First-principles data

(101)-oriented alpha-cristobalite SiO2 with a silanol number of 4.9 OH/nm2 (all single silanols), reaction O-AlH2(NMe3)* + NH3 → O-AlH(NH2)(NMe3)* + H2 (co-reactant's ligand exchange; following O-H* + AlH3(NMe3) → O-AlH2(NMe3)* + H2; the grafted Al is bonded to one O of the surface), calculated in a cell of 1.63 square nanometers by transition-state theory on HSE06-D3(BJ)//r2SCAN+rVV10 (remark: r2SCAN+rVV10 missed its lab check on barriers; a barrierless path may exist) -> base-10 logarithm of the forward reaction rate (s⁻¹ per vacant site) for the gaseous reactant at 1 Torr and 100 °C 2.6, base-10 logarithm of the forward reaction rate (s⁻¹ per vacant site) for the gaseous reactant at 1 Torr and 200 °C 2.3, base-10 logarithm of the forward reaction rate (s⁻¹ per vacant site) for the gaseous reactant at 1 Torr and 300 °C 2.1, base-10 logarithm of the forward reaction rate (s⁻¹ per vacant site) for the gaseous reactant at 1 Torr and 400 °C 2.0, base-10 logarithm of the forward reaction rate constant (s⁻¹) from the adsorbed complex at 100 °C 6.1, base-10 logarithm of the forward reaction rate constant (s⁻¹) from the adsorbed complex at 200 °C 7.3